Calculated properties

MgIn2SiN4 (I-42m), +0.8% biaxial strain in the (001) plane / HSE / theoretical band gap 2.45 eV
monoclinic ordered Hf0.5Zr0.5I2Cl (C2), under biaxial strain of +2% in the (001) plane, other dimensions fixed / LDA / energy relative to the unstrained cell 1.485 meV/atom / mean in-plane stress, positive in tension 0.444 GPa
WSn3Se8 (P2/m) / r2SCAN+rVV10 / theoretical band gap 0.00 eV
NbPd3Ge2 (P63/mmc) / MACE-MPA-0 (machine-learned potential) / bulk modulus 161 GPa